| Compound | Space group | Case | Theory | Remark | Result |
|---|---|---|---|---|---|
| ZrRuI6 | P31m | Y substituting for Zr, 1 in 6 | SCAN+rVV10 | - | total spin moment per cell 1.003 μB; maximum atom-resolved spin moment 0.219 μB |
| orthorhombic Co5Nb | Cmmm, orthorhombic | - | GGA-PBEsol | - | E_form -0.1 eV atom⁻¹ |
| monoclinic Al2GaPdRh2Hf3 | Cm, monoclinic | - | optB88-vdW | - | near-Fermi-level density of states (DOS, window half-width ≈ 0.4 eV) 0.474 states/eV per atom |
| orthorhombic PtRhWV | Pmmm, orthorhombic | - | rVV10 | - | near-Fermi-level density of states (DOS, window half-width ≈ 0.4 eV) 0.659 states/eV per atom |
| Hg2ZnTe3 | P3m1 | (11-20) surface, 6.7 Å film | HSE | - | calculated smallest direct gap 1.702 eV |
| MoZn6 | Fm-3m | Cu substituting for Zn, 1 in 24 | vdW-DF3-opt1 | doubtful: it includes the strain energy of another functional's geometry | energy of substitution 0.9 eV |
| trigonal IrRu2 | P-3m1, trigonal | (10-10) surface, 7.0 Å thin film | v2-sregTM | - | near-Fermi-level density of states (DOS, window half-width ≈ 0.2 eV) 1.270 states/eV per atom |
| monoclinic V2NiO6 | C2/c, monoclinic | (001) surface, 8.0 Å thin film | HSE | - | average nearest-neighbor distance ⟨dNN⟩ 1.685 Å; separation of the film's two opposite outermost atomic planes 8.261 Å; minimum interatomic distance 1.557 Å |
| tetragonal CaLiAs | P4/nmm, tetragonal | - | MACE-MPA-0+D3(BJ) (machine-learned potential) | - | G_Hill 34.84 GPa; aggregate Young's modulus Y (VRH) 84.35 GPa; C11 104.4 GPa; C12 20.87 GPa; C13 30.54 GPa; C33 69.19 GPa |
| cubic CoMoVTi | F-43m, cubic | (110) surface, 4.2 Å thin film | HISS | - | vacuum work function 4.2 eV |
| tetragonal Ga2V3 | P4/mbm, tetragonal | - | GGA-PBEsol | - | near-Fermi-level density of states (DOS, window half-width ≈ 0.2 eV) 0.527 states/eV per atom; C11 207.0 GPa; C12 208.1 GPa; C13 115.9 GPa; C33 261.2 GPa; C44 138.8 GPa |
| hexagonal Al3RuTa2 | P6_3/mmc, hexagonal | (10-10) surface, 8.8 Å thin film | r²SCAN | - | vacuum work function 4.1 eV |